Computed values

r2SCAN meta-GGA run on Ta2AlC (P63/mmc), Be on Ta's site finished: Be magnetic moment = 0 μB, defect relaxation volume = -3.3 Å^3, shortest Be-C interatomic distance = 1.89 Å
r2SCAN meta-GGA run on hexagonal Ti2AlN (P63/mmc, #194), interstitial Be (Be_i) finished: Be magnetic moment = 0 μB, defect relaxation volume = 4.1 Å^3, shortest Be-Al interatomic distance = 2.15 Å, shortest Be-Ti interatomic distance = 2.73 Å
r2SCAN meta-GGA run on an extra Be atom in amorphous Hf41Si11N48, relaxed from the largest voids, mean over sites (remark: a learned potential made the glass) finished: local moment on the Be atom at the top of the lowest migration barrier = 0 μB, first-neighbor distance of Be at the saddle of the hop with the lowest activation energy = 1.65 Å
r2SCAN meta-GGA run on excess Be atom in non-crystalline Ti38B25N37, geometry-optimized from the largest cavities, site average (remark: a learned potential made the glass) finished: magnetic moment of Be at rest (not at a saddle point) = 0 μB, shortest interatomic distance from Be after relaxation = 1.66 Å